Calculated properties

K2AsBr5 (#5)
functional: r2SCAN+D3(BJ)
remark: doubtful: it includes the strain energy of another functional's geometry
formation energy: -1.4 eV/atom

Cs4AuI2Cl (#10)
functional: r2SCAN
lattice constant a: 9.134 Å
lattice constant b: 5.264 Å
lattice constant c: 9.140 Å
density: 4.076 g/cm³
mean distance to the nearest neighbour: 3.657 Å
β of the conventional cell: 109.4 °